Relaxed structures from a DFT study of these cases, among others:
- a parallel bilayer of H-WTe2 on GaS in AbbA BcB stacking; sites lettered from the bottom, anions in capitals, strained to a common lattice
- a parallel bilayer of H-WTe2 on GaS in AbbA CaC stacking; sites lettered from the bottom, anions in capitals, strained to a common lattice
- a parallel bilayer of H-WTe2 on GaS midway between AbbA BcB and AbbA CaC stacking; sites lettered from the bottom, anions in capitals, strained to a common lattice
- a parallel bilayer of H-WTe2 on GaS in AbbA AbA stacking; sites lettered from the bottom, anions in capitals, strained to a common lattice
- a parallel bilayer of H-WTe2 on GaS sliding from AbbA BcB to AbbA CaC stacking; sites lettered from the bottom, anions in capitals, strained to a common lattice
- a parallel bilayer of H-WTe2 on GaS with its upper layer shifted 1/6 of the cell's long diagonal from AbbA AbA stacking; sites lettered from the bottom, anions in capitals, strained to a common lattice
- a parallel bilayer of H-WTe2 on GaS with its upper layer shifted 5/12 of the cell's long diagonal from AbbA AbA stacking; sites lettered from the bottom, anions in capitals, strained to a common lattice
- a parallel bilayer of H-WTe2 on GaS with its upper layer shifted 7/12 of the cell's long diagonal from AbbA AbA stacking; sites lettered from the bottom, anions in capitals, strained to a common lattice

They can include metastable forms, forms that only their symmetry keeps from distorting, and reference structures, such as a clean host or a free molecule. Many lattices were held, and may come from another functional.

A free-standing sheet (2 Ga, 2 S, 2 Te and 1 W atoms), relaxed in r2SCAN+rVV10:
7
Lattice="3.0821 -1.7795 0 3.0821 1.7795 0 0 0 26" pbc="T T F"
S 0 0 6.901
Ga 2.055 0 7.986
Ga 2.055 0 10.423
S 0 0 11.509
Te 0 0 15.547
W 2.055 0 17.341
Te 0 0 19.133

A free-standing sheet (2 Ga, 2 S, 2 Te and 1 W atoms), relaxed in r2SCAN+rVV10 with the layers' lateral shift held:
7
Lattice="3.0821 -1.7795 0 3.0821 1.7795 0 0 0 26" pbc="T T F"
S 0.011 0 7.021
Ga 2.066 0 8.106
Ga 2.045 0 10.544
S 6.151 0 11.629
Te 1.03 0 15.41
W 3.082 0 17.203
Te 1.025 0 18.996

A free-standing sheet (2 Ga, 2 S, 2 Te and 1 W atoms), relaxed in r2SCAN+rVV10:
7
Lattice="3.0821 -1.7795 0 3.0821 1.7795 0 0 0 26" pbc="T T F"
S 0 0 7.193
Ga 2.055 0 8.278
Ga 2.055 0 10.715
S 0 0 11.801
Te 2.055 0 15.258
W 4.11 0 17.051
Te 2.055 0 18.844

A free-standing sheet (2 Ga, 2 S, 2 Te and 1 W atoms), relaxed in r2SCAN+rVV10 with the layers' lateral shift held:
7
Lattice="3.0821 -1.7795 0 3.0821 1.7795 0 0 0 26" pbc="T T F"
S 6.159 0 7.165
Ga 2.049 0 8.251
Ga 2.06 0 10.688
S 0.005 0 11.773
Te 2.567 0 15.275
W 4.624 0 17.068
Te 2.57 0 18.861

A free-standing sheet (2 Ga, 2 S, 2 Te and 1 W atoms), relaxed in r2SCAN+rVV10 with the layers' lateral shift held:
7
Lattice="3.0821 -1.7795 0 3.0821 1.7795 0 0 0 26" pbc="T T F"
S 6.163 0 7.148
Ga 2.054 0 8.233
Ga 2.057 0 10.671
S 0 0 11.757
Te 3.082 0 15.29
W 5.137 0 17.084
Te 3.082 0 18.877

A free-standing sheet (2 Ga, 2 S, 2 Te and 1 W atoms), relaxed in r2SCAN+rVV10 with the layers' lateral shift held:
7
Lattice="3.0821 -1.7795 0 3.0821 1.7795 0 0 0 26" pbc="T T F"
S 0.004 0 7.185
Ga 2.059 0 8.27
Ga 2.052 0 10.707
S 6.158 0 11.793
Te 3.597 0 15.249
W 5.651 0 17.042
Te 3.594 0 18.835

A free-standing sheet (2 Ga, 2 S, 2 Te and 1 W atoms), relaxed in r2SCAN+rVV10:
7
Lattice="3.0821 -1.7795 0 3.0821 1.7795 0 0 0 26" pbc="T T F"
S 0 0 7.23
Ga 2.055 0 8.315
Ga 2.055 0 10.753
S 0 0 11.838
Te 4.11 0 15.209
W 0 0 17.002
Te 4.11 0 18.795

A free-standing sheet (2 Ga, 2 S, 2 Te and 1 W atoms), relaxed in r2SCAN+rVV10 with the layers' lateral shift held:
7
Lattice="3.0821 -1.7795 0 3.0821 1.7795 0 0 0 26" pbc="T T F"
S 6.153 0 7.03
Ga 2.044 0 8.115
Ga 2.064 0 10.553
S 0.013 0 11.638
Te 5.133 0 15.398
W 1.028 0 17.192
Te 5.14 0 18.984

A free-standing sheet (2 Ga, 2 S, 2 Te and 1 W atoms), relaxed in rev-vdW-DF2:
7
Lattice="3.0872 -1.7824 0 3.0872 1.7824 0 0 0 26" pbc="T T F"
S 0 0 6.891
Ga 2.058 0 8.001
Ga 2.058 0 10.453
S 0 0 11.566
Te 0 0 15.515
W 2.058 0 17.323
Te 0 0 19.13

A free-standing sheet (2 Ga, 2 S, 2 Te and 1 W atoms), relaxed in rev-vdW-DF2 with the layers' lateral shift held:
7
Lattice="3.0872 -1.7824 0 3.0872 1.7824 0 0 0 26" pbc="T T F"
S 0.012 0 7.011
Ga 2.07 0 8.121
Ga 2.048 0 10.573
S 6.161 0 11.686
Te 1.032 0 15.379
W 3.087 0 17.188
Te 1.026 0 18.994

A free-standing sheet (2 Ga, 2 S, 2 Te and 1 W atoms), relaxed in rev-vdW-DF2:
7
Lattice="3.0872 -1.7824 0 3.0872 1.7824 0 0 0 26" pbc="T T F"
S 0 0 7.187
Ga 2.058 0 8.297
Ga 2.058 0 10.749
S 0 0 11.863
Te 2.058 0 15.222
W 4.116 0 17.029
Te 2.058 0 18.836

A free-standing sheet (2 Ga, 2 S, 2 Te and 1 W atoms), relaxed in rev-vdW-DF2 with the layers' lateral shift held:
7
Lattice="3.0872 -1.7824 0 3.0872 1.7824 0 0 0 26" pbc="T T F"
S 6.168 0 7.153
Ga 2.052 0 8.263
Ga 2.064 0 10.715
S 0.006 0 11.829
Te 2.571 0 15.247
W 4.631 0 17.054
Te 2.574 0 18.861

A free-standing sheet (2 Ga, 2 S, 2 Te and 1 W atoms), relaxed in rev-vdW-DF2 with the layers' lateral shift held:
7
Lattice="3.0872 -1.7824 0 3.0872 1.7824 0 0 0 26" pbc="T T F"
S 6.173 0 7.144
Ga 2.057 0 8.253
Ga 2.061 0 10.706
S 0 0 11.819
Te 3.088 0 15.252
W 5.146 0 17.06
Te 3.087 0 18.867

A free-standing sheet (2 Ga, 2 S, 2 Te and 1 W atoms), relaxed in rev-vdW-DF2 with the layers' lateral shift held:
7
Lattice="3.0872 -1.7824 0 3.0872 1.7824 0 0 0 26" pbc="T T F"
S 0.006 0 7.187
Ga 2.063 0 8.297
Ga 2.055 0 10.749
S 6.167 0 11.863
Te 3.604 0 15.201
W 5.66 0 17.009
Te 3.6 0 18.816

A free-standing sheet (2 Ga, 2 S, 2 Te and 1 W atoms), relaxed in rev-vdW-DF2:
7
Lattice="3.0872 -1.7824 0 3.0872 1.7824 0 0 0 26" pbc="T T F"
S 0 0 7.223
Ga 2.058 0 8.333
Ga 2.058 0 10.786
S 0 0 11.9
Te 4.116 0 15.172
W 0 0 16.981
Te 4.116 0 18.788

A free-standing sheet (2 Ga, 2 S, 2 Te and 1 W atoms), relaxed in rev-vdW-DF2 with the layers' lateral shift held:
7
Lattice="3.0872 -1.7824 0 3.0872 1.7824 0 0 0 26" pbc="T T F"
S 6.163 0 7.017
Ga 2.047 0 8.126
Ga 2.067 0 10.579
S 0.013 0 11.692
Te 5.142 0 15.371
W 1.029 0 17.18
Te 5.149 0 18.986

A free-standing sheet (2 Ga, 2 S, 2 Te and 1 W atoms), relaxed in optB86b-vdW:
7
Lattice="3.0821 -1.7794 0 3.0821 1.7794 0 0 0 26" pbc="T T F"
S 0 0 6.891
Ga 2.055 0 8.002
Ga 2.055 0 10.451
S 0 0 11.565
Te 0 0 15.512
W 2.055 0 17.322
Te 0 0 19.13

A free-standing sheet (2 Ga, 2 S, 2 Te and 1 W atoms), relaxed in optB86b-vdW with the layers' lateral shift held:
7
Lattice="3.0821 -1.7794 0 3.0821 1.7794 0 0 0 26" pbc="T T F"
S 0.012 0 7.01
Ga 2.067 0 8.121
Ga 2.044 0 10.569
S 6.15 0 11.684
Te 1.031 0 15.377
W 3.082 0 17.187
Te 1.024 0 18.995

A free-standing sheet (2 Ga, 2 S, 2 Te and 1 W atoms), relaxed in optB86b-vdW:
7
Lattice="3.0821 -1.7794 0 3.0821 1.7794 0 0 0 26" pbc="T T F"
S 0 0 7.184
Ga 2.055 0 8.295
Ga 2.055 0 10.744
S 0 0 11.859
Te 2.055 0 15.222
W 4.109 0 17.031
Te 2.055 0 18.839

A free-standing sheet (2 Ga, 2 S, 2 Te and 1 W atoms), relaxed in optB86b-vdW with the layers' lateral shift held:
7
Lattice="3.0821 -1.7794 0 3.0821 1.7794 0 0 0 26" pbc="T T F"
S 6.158 0 7.15
Ga 2.049 0 8.262
Ga 2.061 0 10.71
S 0.006 0 11.825
Te 2.567 0 15.246
W 4.623 0 17.055
Te 2.569 0 18.864

A free-standing sheet (2 Ga, 2 S, 2 Te and 1 W atoms), relaxed in optB86b-vdW with the layers' lateral shift held:
7
Lattice="3.0821 -1.7794 0 3.0821 1.7794 0 0 0 26" pbc="T T F"
S 6.163 0 7.141
Ga 2.053 0 8.253
Ga 2.057 0 10.701
S 0 0 11.816
Te 3.082 0 15.252
W 5.137 0 17.061
Te 3.082 0 18.87

A free-standing sheet (2 Ga, 2 S, 2 Te and 1 W atoms), relaxed in optB86b-vdW with the layers' lateral shift held:
7
Lattice="3.0821 -1.7794 0 3.0821 1.7794 0 0 0 26" pbc="T T F"
S 0.005 0 7.181
Ga 2.059 0 8.292
Ga 2.052 0 10.741
S 6.157 0 11.856
Te 3.598 0 15.205
W 5.65 0 17.015
Te 3.594 0 18.823

A free-standing sheet (2 Ga, 2 S, 2 Te and 1 W atoms), relaxed in optB86b-vdW:
7
Lattice="3.0821 -1.7794 0 3.0821 1.7794 0 0 0 26" pbc="T T F"
S 0 0 7.219
Ga 2.055 0 8.331
Ga 2.055 0 10.78
S 0 0 11.895
Te 4.109 0 15.173
W 0 0 16.984
Te 4.109 0 18.792

A free-standing sheet (2 Ga, 2 S, 2 Te and 1 W atoms), relaxed in optB86b-vdW with the layers' lateral shift held:
7
Lattice="3.0821 -1.7794 0 3.0821 1.7794 0 0 0 26" pbc="T T F"
S 6.152 0 7.015
Ga 2.044 0 8.127
Ga 2.064 0 10.575
S 0.014 0 11.69
Te 5.133 0 15.369
W 1.028 0 17.179
Te 5.14 0 18.988

A free-standing sheet (2 Ga, 2 S, 2 Te and 1 W atoms), relaxed in LDA:
7
Lattice="3.034 -1.7517 0 3.034 1.7517 0 0 0 26" pbc="T T F"
S 0 0 6.942
Ga 2.023 0 8.039
Ga 2.023 0 10.447
S 0 0 11.547
Te 0 0 15.487
W 2.023 0 17.283
Te 0 0 19.078

A free-standing sheet (2 Ga, 2 S, 2 Te and 1 W atoms), relaxed in LDA with the layers' lateral shift held:
7
Lattice="3.034 -1.7517 0 3.034 1.7517 0 0 0 26" pbc="T T F"
S 0.009 0 7.069
Ga 2.031 0 8.166
Ga 2.015 0 10.574
S 6.058 0 11.674
Te 1.013 0 15.34
W 3.034 0 17.137
Te 1.009 0 18.932

A free-standing sheet (2 Ga, 2 S, 2 Te and 1 W atoms), relaxed in LDA:
7
Lattice="3.034 -1.7517 0 3.034 1.7517 0 0 0 26" pbc="T T F"
S 0 0 7.269
Ga 2.023 0 8.366
Ga 2.023 0 10.775
S 0 0 11.876
Te 2.023 0 15.147
W 4.045 0 16.943
Te 2.023 0 18.738

A free-standing sheet (2 Ga, 2 S, 2 Te and 1 W atoms), relaxed in LDA with the layers' lateral shift held:
7
Lattice="3.034 -1.7517 0 3.034 1.7517 0 0 0 26" pbc="T T F"
S 6.062 0 7.235
Ga 2.017 0 8.332
Ga 2.028 0 10.741
S 0.005 0 11.841
Te 2.528 0 15.173
W 4.551 0 16.969
Te 2.529 0 18.764

A free-standing sheet (2 Ga, 2 S, 2 Te and 1 W atoms), relaxed in LDA with the layers' lateral shift held:
7
Lattice="3.034 -1.7517 0 3.034 1.7517 0 0 0 26" pbc="T T F"
S 6.066 0 7.224
Ga 2.021 0 8.32
Ga 2.025 0 10.73
S 0.001 0 11.83
Te 3.034 0 15.181
W 5.057 0 16.978
Te 3.033 0 18.773

A free-standing sheet (2 Ga, 2 S, 2 Te and 1 W atoms), relaxed in LDA with the layers' lateral shift held:
7
Lattice="3.034 -1.7517 0 3.034 1.7517 0 0 0 26" pbc="T T F"
S 0.005 0 7.272
Ga 2.027 0 8.369
Ga 2.02 0 10.778
S 6.061 0 11.879
Te 3.542 0 15.123
W 5.562 0 16.92
Te 3.538 0 18.714

A free-standing sheet (2 Ga, 2 S, 2 Te and 1 W atoms), relaxed in LDA:
7
Lattice="3.034 -1.7517 0 3.034 1.7517 0 0 0 26" pbc="T T F"
S 0 0 7.323
Ga 2.023 0 8.42
Ga 2.023 0 10.83
S 0 0 11.931
Te 4.045 0 15.074
W 0 0 16.871
Te 4.045 0 18.665

A free-standing sheet (2 Ga, 2 S, 2 Te and 1 W atoms), relaxed in LDA with the layers' lateral shift held:
7
Lattice="3.034 -1.7517 0 3.034 1.7517 0 0 0 26" pbc="T T F"
S 6.059 0 7.078
Ga 2.014 0 8.174
Ga 2.03 0 10.583
S 0.01 0 11.683
Te 5.054 0 15.329
W 1.011 0 17.125
Te 5.059 0 18.92

A free-standing sheet (2 Ga, 2 S, 2 Te and 1 W atoms), relaxed in r2SCAN+rVV10 with the layers' lateral shift held:
7
Lattice="3.0821 -1.7795 0 3.0821 1.7795 0 0 0 26" pbc="T T F"
S 3.081 1.767 7.096
Ga 2.053 -0.012 8.181
Ga 2.056 0.01 10.618
S 3.083 -1.766 11.704
Te 3.082 0.441 15.331
W 5.137 0.445 17.125
Te 3.082 0.448 18.918
